Computed values

| Formula | Space group | System | Theory | Remark | Surface energy σ [J/m²] |
|---|---|---|---|---|---|
| Sc7Ti22TaW3N33(310) surface | Cm | - | r2SCAN | - | 2.20 |
| Cs2Ag(10-12) surface | P-3m1 | - | r2SCAN+rVV10 | - | 0.16 |
| MgNb35N18 | Cm | (112) surface | r2SCAN | - | 2.83 |
| TlMo3Se3 | P63/m | (10-10) surface | r2SCAN | - | 0.14 |
| CoPt2(102) surface | I4/mmm | - | r2SCAN | - | 1.97 |
| Nb3Ag(310) surface | Pm-3n | - | r2SCAN | - | 2.25 |
| Cu7TiTa7TcN16 | C2/m | (010) surface | r2SCAN | - | 1.20 |
| TaWMoAl(211) surface | Pmmm | - | r2SCAN | - | 2.76 |
| CuMgBe2AlO5(01-12) surface | R3m | - | r2SCAN | may be polar | 1.26 |
| Zn11I2O18(0001) surface | P-3 | - | r2SCAN | may be polar | 1.13 |
| ZrGe8Si3Se24(-111) surface | P1 | - | r2SCAN+rVV10 | - | 0.55 |
| Ti2W(11-20) surface | P-3m1 | - | r2SCAN | - | 2.33 |
| LiBC(110) surface | I41md | - | r2SCAN | - | 0.92 |
| ordered TiRu2Sn0.4Si0.6(31-1) surface | C2/m | - | r2SCAN+rVV10 | may be polar | 2.96 |
| TaPd6Al(10-11) surface | P63/mmc | - | r2SCAN | - | 1.96 |
| Cs3SbSe3 | P213 | (221) surface | r2SCAN+rVV10 | perhaps lowered by a distortion | 0.29 |